Computed values

YLu₂F₃Br₆ (space group #12) was studied in r2SCAN+D3(BJ), where its enthalpy of formation equals -3.0 eV/atom.
Ca₄Cu₄SbAs₃ (space group #107) was studied in r²SCAN, where its enthalpy of formation equals -0.8 eV/atom.
Be3HgTe4 (space group P-43m) was studied in MACE-MPA-0 (machine-learned potential), where its enthalpy of formation equals -0.3 eV/atom.
FePt₅ (space group #65) was studied in PBEsol, where its enthalpy of formation equals -0.1 eV/atom.
PNbO₄ (space group #63) was studied in r²SCAN, where its enthalpy of formation equals -2.2 eV/atom.
Within mBEEF, Sn₃Ge₂Pb (space group #119) is found to have an enthalpy of formation of 0.1 eV/atom.
Fe₂AlSi (space group #123) was studied in SCAN, where its enthalpy of formation equals -0.4 eV/atom.
Ta2V3C2N3 (space group P3m1) was studied in PBEsol, where its enthalpy of formation equals -0.9 eV/atom.
NaSbTe₂ (space group #160) was studied in r2SCAN+D4, where its enthalpy of formation equals -0.5 eV/atom.
Within LDA, Hf₅Pd (space group #123) (remark: doubtful: it includes the strain energy of another functional's geometry) is found to have an enthalpy of formation of -0.2 eV/atom.
Within PBEsol, BaSrSc₂Se₆ (space group #8) is found to have an enthalpy of formation of -1.6 eV/atom.
Within RPA@r2SCAN, V₄Cr (space group #166) is found to have an enthalpy of formation of 0.0 eV/atom.